MgSc2In (space group Pmmm, #47), V_In^0, supercell size: 32 atoms, reference: pure elements
functional: HSE06 hybrid DFT
remark: doubtful: it includes the strain energy of another functional's geometry
formation energy: 2.74 eV

Sc5In2Al (space group I4/mmm), neutral Sc vacancy (next to 2 Al, 4 In and 6 Sc), 32-atom cell, from the pure elements
functional: DFT-LDA
remark: doubtful: it includes the strain energy of another functional's geometry
formation energy: 1.80 eV